Within DFT (r2SCAN), Pd at the bcc Mo Σ5 (310)[001] symmetric tilt GB (Mo substitutional site, 1.2 Å off the boundary plane, 1 solute/0.78 nm²) (remark: this method missed its lab check) is found to have a solute segregation energy, referenced to a substitutional site in bulk Mo (negative values favour segregation) of -0.81 eV.